{"formula": "interstitial Sb in amorphous SiO2", "case": "Fermi level at mid-gap", "xc": "r2SCAN", "remark": "not checked against measurements; a learned potential made the glass", "ground-state charge state [e]": 0.00}
{"formula": "hexagonal SiC", "sg": "P63mc", "case": "Si-site As impurity at the basal 30° Shockley partial dislocation with C core, 4H polytype, Burgers vector 1/3⟨1-100⟩, line along ⟨11-20⟩, glide plane (0001), core structure: glide set, with its core atoms paired along the line, one defect per 12.3 Å of line", "xc": "HSE06 on r2SCAN geometries", "remark": "not checked against measurements", "thermodynamically stable defect charge state at the core, midgap Fermi level [e]": 1, "lowest-formation-energy charge state in the bulk crystal, E_F at midgap [e]": 1, "charge transition level ε(+1/-1) at the dislocation core, relative to the bulk VBM [eV]": 1.89}
{"formula": "Li interstitial in amorphous SiBCN with an H content of 8%", "case": "Fermi level at mid-gap", "xc": "PBEsol on r2SCAN geometries", "remark": "not checked against measurements; the glass is a bond-switching model; the guest binds to a flaw of the glass in some cells", "ground-state charge state [e]": 1}
{"formula": "cubic Si", "sg": "Fd-3m", "case": "fluorine interstitial at the extrinsic Frank partial, Burgers vector 1/3⟨111⟩, line along ⟨110⟩, fault plane (111), core structure: 5/7 ring, with every atom fourfold, one defect per 15.4 Å of line", "xc": "HSE06 on r2SCAN geometries", "remark": "not checked against measurements", "thermodynamically stable defect charge state at the core, midgap Fermi level [e]": 1, "lowest-formation-energy charge state in the bulk crystal, E_F at midgap [e]": 1, "bulk defect level (+1/-1) above E_v [eV]": 0.83}
{"formula": "additional Ru atom in organosilicate glass (SiCOH) containing one CH3 group for every three Si", "case": "Fermi level at mid-gap", "xc": "DD-PBE0 on r2SCAN geometries", "remark": "not checked against measurements; the glass is a bond-switching model", "ground-state charge state [e]": 1}
{"formula": "Al_i in a-Si:H ([H] = 10 at.%)", "case": "Fermi level at mid-gap", "xc": "r2SCAN", "remark": "not checked against measurements; a learned potential made the glass; the cell was lower at charge 0, which isn't counted", "ground-state charge state [e]": 1}
{"formula": "interstitial Mg in amorphous Si2N2O", "case": "Fermi level at mid-gap", "xc": "HSE06 on r2SCAN geometries", "remark": "not checked against measurements; a learned potential made the glass; no lower charge was tried; the guest binds to a flaw of the glass in some cells", "ground-state charge state [e]": 0.00}
{"formula": "an extra Tl atom in hydrogenated amorphous silicon carbonitride (SiCN:H) with 39% H", "case": "Fermi level at mid-gap", "xc": "r2SCAN+rVV10 on r2SCAN geometries", "remark": "not checked against measurements; the glass is a bond-switching model", "ground-state charge state [e]": 1}